{"formula": "exchange reaction SiCl4(g) + AlH3(g) → SiHCl3(g) + AlH2Cl(g)", "xc": "transition-state theory with Eckart tunneling on r²SCAN-D4//ωB97X-D3(BJ)", "remark": "not checked against measurements", "common logarithm of the high-pressure limiting rate coefficient in cm³ molecule⁻¹ s⁻¹ at 100 °C": -13.6, "common logarithm of the high-pressure limiting rate coefficient in cm³ molecule⁻¹ s⁻¹ at 200 °C": -13.5, "common logarithm of the high-pressure limiting rate coefficient in cm³ molecule⁻¹ s⁻¹ at 300 °C": -13.5, "common logarithm of the high-pressure limiting rate coefficient in cm³ molecule⁻¹ s⁻¹ at 400 °C": -13.4}
{"formula": "polar o-Hf0.5Zr0.5O2 with 3.12% of the cations replaced by Mg and 1.56% of the O sites left vacant as compensation", "case": "epitaxially strained to the (111) plane of the polar phase at +2% biaxial strain, in its own lowest-energy orientation, single Zr16Hf15MgO63 SQS", "xc": "DFT-r2SCAN", "remark": "not checked against measurements", "pseudocubic lattice parameter, shortest axis [angstrom]": 5.095, "bpc (apc ≤ bpc ≤ cpc) [angstrom]": 5.117, "longest pseudocubic lattice constant [angstrom]": 5.311}
{"formula": "atomic molybdenum adsorbed on tetragonal MoSi2(112) with Si termination", "xc": "rev-vdW-DF2", "net Bader charge of the adsorbate [e]": 0.06, "ΔΦ_ads at an area of 1.24 nm² per adsorbate [eV]": -0.20, "highest-frequency harmonic mode of the adsorbate [cm-1]": 210}
{"formula": "the gas-phase dissociation AlH(tBu)⁺ → Al(tBu) + H⁺", "xc": "ωB97M-V//ωB97X-D3(BJ)", "remark": "not checked against measurements", "fragmentation energy at 0 K [eV]": 9.07}
{"formula": "amorphous indium gallium oxide with an atomic In:Ga ratio of 1:2", "case": "O atom (neighbours Ga at 1.87 Å (which has 4 O), Ga at 1.98 Å (3 O), Ga at 2.04 Å (5 O), In at 2.40 Å (6 O); 2.9 Å from the defect) at an O vacancy (charge +1; the missing O was bonded to 3 Ga; nearest metals Ga at 1.8 Å, Ga at 2.3 Å, Ga at 2.7 Å, Ga at 2.9 Å and Ga at 3.0 Å)", "xc": "LAK on r²SCAN geometries", "remark": "not checked against measurements; a learned potential made the glass; it may ionize in a larger cell; this form is never the stable one in HSE06", "Fermi contact coupling A_iso of ¹⁷O [MHz]": -100, "smallest-magnitude principal component of the oxygen-17 hyperfine interaction [MHz]": -92.0, "principal ¹⁷O hyperfine coupling constant of intermediate magnitude [MHz]": -92.0, "¹⁷O hyperfine tensor eigenvalue of greatest magnitude [MHz]": -115}
{"formula": "gaseous Co(OC6H5)(CO)2", "xc": "r²SCAN-D4//ωB97X-D3(BJ)", "remark": "a ground state's spin is unsure", "singlet energy relative to the triplet [kJ/mol]": -29.7}
{"formula": "Zr3Al", "sg": "Pm-3m, #221", "case": "Al-rich by 0.2 at.%", "xc": "r²SCAN + transition-state theory with r²SCAN vibrations", "remark": "this method missed its lab check on diffusion in compounds; leaves out a mechanism that could be faster; a lower path may exist", "activation energy for net-transport (not tracer) diffusion of Al at 300 °C [eV]": 2.85, "log10 of the mass-transport (non-tracer) diffusion coefficient of Al in cm²/s at 100 °C": -42.0, "log10 of the mass-transport (non-tracer) diffusion coefficient of Al in cm²/s at 300 °C": -28.6, "log10 of the mass-transport (non-tracer) diffusion coefficient of Al in cm²/s at 400 °C": -24.9, "D0 of Al for net transport (not tracer diffusion) [cm²/s]": 0.0002, "Va of D_Al (net-transport diffusivity, not tracer) [atomic volumes]": 0.64}
{"formula": "Si (silicon)", "case": "Ge–Bi complex (Ge_Si–Bi_Si), charge +1, atom: Bi with 3 Si at 2.62 Å and 1 Ge at 2.66 Å, part of the defect", "xc": "HSE06 ΔSCF on r²SCAN geometries", "remark": "such values missed their lab check, which had only other elements; one k-point can split like atoms by about 0.3 eV; the frozen core may make Bi's shifts too large", "Bi 4f core-level shift with respect to Bi_Si in the +1 charge state [eV]": -0.04}